DFT results

Formula, Symmetry, System, Functional, Remark, Result
monoclinic KNaCdS2, "P2/c, No. 13", -, HSE06 hybrid DFT, -, calculated band gap 2.7 eV
orthorhombic Bi2OTe2, "Cmc21, No. 36", -, r2SCAN meta-GGA, -, mass density 7.676 g/cm^3; average nearest-neighbor distance 2.553 Å; length of lattice vector a 4.201 Å; b lattice parameter 16.69 Å; c 8.507 Å; average first-shell bond length around the Te site 3.337 Å
NaLi3Be2S4, Cm, at 2 GPa, DFT (PBEsol), without LO-TO splitting, highest Γ-point phonon frequency 618 cm-1
monoclinic TiPt2Ge3, "Pm, No. 6", -, HSE03, -, calculated band gap 0.0 eV
NiAs-type ScTe, -, -, DFT (PBEsol), without LO-TO splitting, highest Γ-point phonon frequency 228 cm-1
hexagonal W2Nb3C5, "P-6m2, No. 187", constrained to the W2Mo3C5 lattice, HSE06 hybrid DFT, -, electronic DOS in a window of about ±0.2 eV centered on the Fermi energy 0.390 states/eV per atom
cubic Mg2NiAg, "Fm-3m, No. 225", -, vdW-DF3-opt1, -, calculated band gap 0.0 eV
monoclinic BeZnSe2, "Cm, No. 8", -, r2SCAN meta-GGA, -, E_form -0.9 eV atom⁻¹
LiLuSi2O6, R-3, -, DFT (PBEsol), -, mean high-frequency relative permittivity 3.346; static refractive index n(0) averaged over directions 1.829; optical birefringence (extraordinary minus ordinary) 0.130
AgInGeS4, I-4, -, PBEsol+D3, -, m_e* 0.23 mₑ
orthorhombic Sr2SnS3Se, "Ama2, No. 40", -, DFT (PBEsol), -, hole effective mass (harmonic mean over directions) 1.752 mₑ; Hill-averaged shear modulus G_H 14.13 GPa; E_Hill 36.88 GPa; Poisson's ratio (Voigt–Reuss–Hill average) 0.305; aggregate compressional wave velocity V_P 3.505 km s⁻¹
tetragonal ordered Hg0.8Cd0.2S, "I-4m2, No. 119", -, DFT (PBEsol), -, E_form -0.3 eV atom⁻¹